{"compound": "Cd2MnWO6", "space_group": "R3", "method": "r²SCAN+U", "magnetization M [Bohr magnetons per atom]": 0.0}
{"compound": "rhombohedral RbTiF₅", "space_group": "R32", "method": "r²SCAN+U", "ρ [g/cm^3]": 2.92, "ΔE vs. competing phases [meV/atom]": 95}
{"compound": "hexagonal Lu₇Pt₃", "space_group": "P6₃mc", "method": "r²SCAN", "magnetization M [Bohr magnetons per atom]": 0.2}
{"compound": "Ac2CoMnO6", "space_group": "C2/m", "method": "PBE+U", "ρ [g/cm^3]": 8.71}